Calculated properties

We ran RPBE on rescaled r2SCAN geometries on cleavage through a sheet of Al on Ta sites in the (10-10) plane of TaN [P-6m2] (WC-type structure, 2.95 Al per nm² or 1 per 4 primitive cells of the plane, neutral cell, cut between atomic planes 1.70 Å apart, with N outermost on one side and Ta on the other) (remark: not checked against measurements; may be of another magnetic state) and found that its change in work of separation per Al solute atom vs. the undoped crystal, without surface relaxation is -2.57 eV, its ideal cleavage strength (rigid separation, estimated at the opening where the r2SCAN stress peaks) is 43.2 GPa and its relative shift of the maximum traction from the pure-crystal value, estimated at the opening of maximum traction in r2SCAN is -21.9 %.